PrZn$_{3}$P$_{3}$ [#194]
functional: vdW-DF2
density of states within about 0.4 eV of the Fermi energy: 0.669 states/eV per atom
spin polarization around the Fermi energy: 93.32 %
maximum atom-resolved spin moment: 1.932 μB

Ru4Au5 [I4/mmm]
functional: r2SCAN
density of states within about 0.4 eV of the Fermi energy: 1.011 states/eV per atom

Pd3In7 [Im-3m], Pt substituting for Pd, 1 in 12
functional: r2SCAN
density of states within about 0.4 eV of the Fermi energy: 0.218 states/eV per atom

La$_{3}$CSb [#194]
functional: r2SCAN
density of states within about 0.4 eV of the Fermi energy: 0.803 states/eV per atom

FeRh6Pt [P4/mmm], Au substituting for Fe, 1 in 4
functional: BLYP
density of states within about 0.4 eV of the Fermi energy: 1.344 states/eV per atom
spin polarization around the Fermi energy: 2.95 %
total spin magnetic moment of the cell: 3.008 μB
maximum atom-resolved spin moment: 2.758 μB

SnSeTe [#62]
functional: rev-vdW-DF2
density of states within about 0.4 eV of the Fermi energy: 0.280 states/eV per atom

HfNi$_{2}$Si$_{2}$ [#139], tin at the silicon position, on 1 of 10 sublattice sites
functional: LDA
density of states within about 0.4 eV of the Fermi energy: 0.552 states/eV per atom

shandite-type Pd$_{3}$Pb$_{2}$Se$_{2}$, antimony at the lead position (6-fold site), on 1 of 8 sublattice sites
functional: r2SCAN
density of states within about 0.4 eV of the Fermi energy: 0.317 states/eV per atom

Sc4AsS4 [I4/m], Ge substituting for As, 1 in 4
functional: r2SCAN
density of states within about 0.4 eV of the Fermi energy: 0.302 states/eV per atom

Cu$_{7}$Al [#225], lead at the aluminum position, on 1 of 4 sublattice sites
functional: r²SCAN+SOC
density of states within about 0.4 eV of the Fermi energy: 0.277 states/eV per atom

TiIr (010) [#63], 4.1 Å thick film
functional: r²SCAN+SOC
remark: doubtful: the cells may differ in a second way, such as a distortion that only some of them made, so their differences needn't come from the stated change
density of states within about 0.4 eV of the Fermi energy: 0.870 states/eV per atom

CaAuZn$_{2}$Ge [#107], neutral germanium on the gold site, 25-atom host supercell
functional: revTPSS
density of states within about 0.4 eV of the Fermi energy: 0.310 states/eV per atom

Ag3In5Sn [Cm], neutral Ag-on-In antisite (site 3 of 5), 27-atom cell
functional: PBEsol
density of states within about 0.4 eV of the Fermi energy: 0.391 states/eV per atom

Pd$_{7}$Te [#225]
functional: HSE06
density of states within about 0.4 eV of the Fermi energy: 0.900 states/eV per atom
G$_{VRH}$: 23.16 GPa
Hill-averaged Young's modulus: 66.39 GPa
elastic tensor component C$_{11}$: 174.4 GPa
elastic tensor component C$_{12}$: 160.8 GPa
elastic tensor component C$_{44}$: 49.24 GPa

Zr$_{4}$AlC$_{3}$ [#194], neutral zirconium self-interstitial, 48-atom host supercell
functional: PBEsol
density of states within about 0.4 eV of the Fermi energy: 0.260 states/eV per atom

MgScAu$_{2}$ [#225]
functional: PBEsol
density of states within about 0.4 eV of the Fermi energy: 0.517 states/eV per atom

BaZnIn$_{4}$ [#11], europium at the barium position, on 1 of 4 sublattice sites
functional: HSE06
density of states within about 0.4 eV of the Fermi energy: 0.358 states/eV per atom
spin polarization around the Fermi energy: 0.44 %
total spin magnetic moment of the cell: 7.069 μB
maximum atom-resolved spin moment: 7.020 μB

Ni$_{2}$B (dinickel boride) [#62], neutral oxygen interstitial, 24-atom host supercell
functional: HSE03
density of states within about 0.4 eV of the Fermi energy: 0.311 states/eV per atom

Sn$_{3}$BiTe$_{4}$ [#166], neutral oxygen interstitial, 32-atom host supercell
functional: HSE06
density of states within about 0.4 eV of the Fermi energy: 0.315 states/eV per atom

CuGe$_{2}$As$_{3}$ [#8]
functional: HSE06
density of states within about 0.4 eV of the Fermi energy: 0.056 states/eV per atom

Y$_{5}$Ga$_{2}$Ge$_{2}$ [#8]
functional: r2SCAN
density of states within about 0.4 eV of the Fermi energy: 0.642 states/eV per atom
mixing energy relative to Y$_{5}$Ga$_{4}$ and Y$_{5}$Ge$_{4}$ in the C2/m structure: -22.86 meV atom⁻¹

Ni$_{2}$Cu$_{2}$Al$_{3}$ [#160]
functional: r2SCAN
density of states within about 0.4 eV of the Fermi energy: 0.524 states/eV per atom

TiNbGaAl [#47], lead at the gallium position, on 1 of 8 sublattice sites
functional: r²SCAN+SOC
density of states within about 0.4 eV of the Fermi energy: 0.518 states/eV per atom

RuAl$_{6}$ [#63], antimony at the aluminum position (site 3 of 3), on 1 of 24 sublattice sites
functional: BEEF-vdW
density of states within about 0.4 eV of the Fermi energy: 0.322 states/eV per atom

Cu$_{2}$Si [#189], neutral silicon vacancy (site 2 of 2), 27-atom host supercell
functional: PBEsol
density of states within about 0.4 eV of the Fermi energy: 0.279 states/eV per atom

Cr$_{3}$Pd [#223]
functional: r2SCAN
density of states within about 0.4 eV of the Fermi energy: 1.341 states/eV per atom

ZnIn2 [Fm-3m], neutral O interstitial, 24-atom cell
functional: r2SCAN
remark: doubtful
density of states within about 0.4 eV of the Fermi energy: 0.317 states/eV per atom

Nb2VW [P4/mmm], neutral V-on-Nb antisite, 32-atom cell
functional: r²SCAN+SOC
remark: not the ground state; doubtful
density of states within about 0.4 eV of the Fermi energy: 1.222 states/eV per atom

IrCo$_{3}$Si$_{2}$ [#26]
functional: PBEsol
density of states within about 0.4 eV of the Fermi energy: 0.872 states/eV per atom
spin polarization around the Fermi energy: -7.20 %
maximum atom-resolved spin moment: 0.591 μB

Mo5Sb4 [I4/m], Pb substituting for Sb, 1 in 12
functional: HSEsol
density of states within about 0.4 eV of the Fermi energy: 0.429 states/eV per atom

LaYAu$_{8}$Ag$_{4}$ [#123]
functional: r²SCAN-L
density of states within about 0.4 eV of the Fermi energy: 0.458 states/eV per atom

ScZr9In2 [P4/mmm]
functional: r²SCAN+rVV10
density of states within about 0.4 eV of the Fermi energy: 1.035 states/eV per atom